DFT results

Compound, Case, Functional, Remark, Stable charge with the Fermi level at the VBM of monolayer WSe2 [e], Stable charge with the Fermi level at the CBM of monolayer WSe2 [e]
interstitial hydrogen near the interface between amorphous Al2O3 and monolayer WSe2, "host a-Al2O3, depth from interface 1: 4.8 Å, bonded neighbors: 1 O at q = +1, 2 Al at q = -1", HSE06+D3(BJ), one site in one model; shallow levels aren't counted; includes a wider rearrangement of the stack; its depth differs with its charge, 1, -1